Calculated properties

DFT-HSE06 gives the indium aluminum sulfide InAlS2 (space group I4/mcm) a V/N of 23.5 Å^3/atom.

DFT-r2SCAN gives the ruthenium osmium silicide RuOsSi2 (space group P2_1) a ρ of 10.90 g/cc, a ΔE vs. competing phases of -4 meV atom⁻¹ and a cohesive energy (E_coh) of 6.46 eV atom⁻¹.

DFT-r2SCAN gives Hf3N4 (space group P63/m) a ρ of 9.65 g/cc, a ΔE vs. competing phases of 121 meV atom⁻¹ and a cohesive energy (E_coh) of 7.22 eV atom⁻¹. In experiments on Hf3N4 (cubic (c-Hf3N4), I-43d), the density is 13.06 g/cm³.

r2SCAN+U predicts that Ca2FeAlO5 (space group Pmc21) has a net magnetization of 0.00 μB per atom.

DFT-PBEsol predicts that the rhenium cobalt boride ReCoB4 (space group Pmma) has a V/N of 8.3 Å^3/atom.

DFT-r2SCAN gives FeAl (iron monoaluminide) (space group Imma) a ρ of 5.39 g/cc, a ΔE vs. competing phases of 4 meV atom⁻¹, a cohesive energy (E_coh) of 4.37 eV atom⁻¹ and a Fermi-level density of states of 0.41 per eV per atom. When FeAl (Pm-3m) is measured, the density is 5.56 g/cm³.

r2SCAN+D4 gives Hf3TeS (space group P4/nmm) a formation energy from the elements of -0.99 eV atom⁻¹.

r2SCAN+rVV10 gives the (1 0 0) surface of NaGaO2 (sodium gallate) (space group Pna2_1) a surface formation energy of 1.19 J/m^2.

DFT-HSE06 predicts that the Ba-Al-Bi compound Ba3AlBi3 (space group Cmce) has a theoretical electronic band gap of 0.76 eV.

DFT-r2SCAN gives ZnAlON (space group P4_2/m) a ρ of 4.40 g/cc, a ΔE vs. competing phases of 49 meV atom⁻¹ and a cohesive energy (E_coh) of 4.82 eV atom⁻¹.

r2SCAN+rVV10 gives the (01-1) surface of Nb2Se9 (space group P-1) a surface formation energy of 0.16 J/m^2.

DFT-r2SCAN gives the (100) surface of Mn3B (space group P42/n) a vacuum work function of 4.27 eV.

DFT-r2SCAN gives the (10-13) surface of hafnium zirconium nitride Hf2Zr3N4 (space group P-3m1) a surface formation energy of 1.63 J/m^2.

DFT-r2SCAN gives the strontium lutetium bismuth selenide Sr9Lu2Bi2Se9 (space group C2/m) a ρ of 5.57 g/cc, a ΔE vs. competing phases of 61 meV atom⁻¹ and a cohesive energy (E_coh) of 4.42 eV atom⁻¹.

DFT-r2SCAN gives Cu11O3 (space group Cmme) a ρ of 7.24 g/cc, a ΔE vs. competing phases of 54 meV atom⁻¹, a cohesive energy (E_coh) of 3.94 eV atom⁻¹ and a Fermi-level density of states of 0.14 per eV per atom.

r2SCAN+rVV10 gives the barium beryllium silicide BaBeSi (space group P6_3/mmc) a formation energy from the elements of -0.24 eV atom⁻¹.

the study of doping limits (r2SCAN+rVV10, against HSE06's band edges) predicts that the indium gallium arsenide InGaAs2 (space group F-43m) has a p-type dopability limit above the valence band edge of -0.70 eV and an n-type Fermi-level pinning position below the conduction band edge of -0.91 eV.

DFT-r2SCAN predicts that the rubidium gadolinium scandium oxide Rb3GdSc2O6 (space group P6_3/mcm) has a G-modulus of 55 GPa and a tensile modulus of 139 GPa.

a learned potential, on a structure that the potential relaxed and DFT didn't gives the hafnium tantalum thallium telluride Hf2Ta2TlTe2 (space group I4/mmm) a V_MLIP (MLIP-relaxed geometry, not DFT-relaxed) of 25.84 Å^3/atom, a MLFF formation energy E_form of the MLFF-optimised structure without DFT re-optimisation of -0.381 eV atom⁻¹ and a ΔE_MLIP vs. competing phases (MLIP-relaxed, not DFT-relaxed) of 119 meV atom⁻¹.

DFT-r2SCAN gives the Fe-Ga compound FeGa (space group R-3m) a ρ of 7.85 g/cc, a ΔE vs. competing phases of 12 meV atom⁻¹, a cohesive energy (E_coh) of 3.86 eV atom⁻¹ and a Fermi-level density of states of 0.48 per eV per atom.

r2SCAN+U predicts that the barium nickel manganese oxide Ba16Ni15MnO32 (space group P2/m) has a formation energy from the elements of -2.03 eV atom⁻¹.

r2SCAN+rVV10 gives the yttrium bismuth tin telluride Y8Bi5Sn3Te24 (space group Cm) a V/N of 34.3 Å^3/atom.

DFT-r2SCAN predicts that the (211) surface of L12 YAl3 (space group Pm-3m) has a vacuum work function of 3.79 eV.

rev-vdW-DF2 predicts that Bi2TeS2 (space group Pnma) has a net magnetization of 0.00 μB per atom.

DFT-r2SCAN predicts that AgAlP2S6 (space group C2) has a ρ of 3.03 g/cc, a ΔE vs. competing phases of -11 meV atom⁻¹ and a cohesive energy (E_coh) of 3.63 eV atom⁻¹.

DFT-HSE06 predicts that K6Li5TlBa5Zn6GeF36 (space group Cm) has a theoretical Eg^dir of 5.26 eV.

DFT-r2SCAN predicts that Ni5Cu10C2 (space group P3m1) has a V/N of 10.6 Å^3/atom.

DFT-r2SCAN gives a neutral vacancy on the magnesium sublattice in Mg-Ni-Pt compound Mg2NiPt9 (space group P4/mmm) (Mg-rich limit) an E_f of 3.13 eV.

DFT-r2SCAN predicts that La4Ru15SbAs45Te3 (space group R3) has a theoretical electronic band gap of 0.00 eV.

r2SCAN+U predicts that Li15CuNi4(PO4)8 (space group P1) has a formation energy from the elements of -2.37 eV atom⁻¹.

DFT-r2SCAN predicts that BiAsO3 (space group I4_1md) has a net magnetization of 0.00 μB per atom.

r2SCAN+rVV10 gives BiNb2S4 (space group R-3m) a V/N of 20.5 Å^3/atom.